{"formula": "Sc3Mn2RhSi3", "sg": "Amm2", "xc": "DFT (r2SCAN)", "dNN(Rh–Si) [Å]": 2.50, "dNN(Mn–Si) [Å]": 2.54, "dNN(Sc–Si) [Å]": 2.75}
{"formula": "NiCu5Zn2", "sg": "Pbam", "xc": "DFT (r2SCAN)", "dNN(Ni–Zn) [Å]": 2.50, "dNN(Cu–Zn) [Å]": 2.52, "first-neighbor distance r(Cu–Cu) [Å]": 2.53}